{"formula": "tetragonal Hf₈Ru₃Pd", "sg": "P4/mmm, tetragonal", "xc": "GGA-PBEsol", "lowest q = 0 optical phonon frequency ν_opt (minus sign if imaginary) [cm-1]": 35.55}
{"formula": "hexagonal Y₂SnC", "sg": "P6₃/mmc, hexagonal", "xc": "PET-OMat-S (machine-learned potential)", "lowest q = 0 optical phonon frequency ν_opt (minus sign if imaginary) [cm-1]": 43.92}
{"formula": "tetragonal VIrCoGe", "sg": "P4mm, tetragonal", "xc": "HSE", "lowest q = 0 optical phonon frequency ν_opt (minus sign if imaginary) [cm-1]": 94.56}
{"formula": "In3GaP3Bi", "sg": "Cm", "xc": "GGA-PBEsol", "lowest q = 0 optical phonon frequency ν_opt (minus sign if imaginary) [cm-1]": 18.92, "reflectance (589 nm) [%]": 40.55, "real refractive index (589 nm)": 4.050, "Im(ñ) at 589 nm": 1.321, "real refractive index (193 nm)": 0.969, "Im(ñ) at 193 nm": 2.312}
{"formula": "orthorhombic Ta₂Co₃NiSi₄", "sg": "C222, orthorhombic", "xc": "GGA-PBEsol", "lowest q = 0 optical phonon frequency ν_opt (minus sign if imaginary) [cm-1]": 96.58}
{"formula": "UAl3", "sg": "Pm-3m", "case": "+0.75% uniaxial strain along [001]", "xc": "HSE", "remark": "not the ground state; doubtful", "lowest q = 0 optical phonon frequency ν_opt (minus sign if imaginary) [cm-1]": 161.6}
{"formula": "orthorhombic Sr₂Sn₂Bi", "sg": "Cmmm, orthorhombic", "xc": "MACE-MPA-0 (machine-learned potential)", "lowest q = 0 optical phonon frequency ν_opt (minus sign if imaginary) [cm-1]": 28.33}
{"formula": "tetragonal HfSiSe (hafnium silicon selenide)", "sg": "P4/nmm, tetragonal", "xc": "PET-OMAD-S (machine-learned potential)", "lowest q = 0 optical phonon frequency ν_opt (minus sign if imaginary) [cm-1]": 91.23}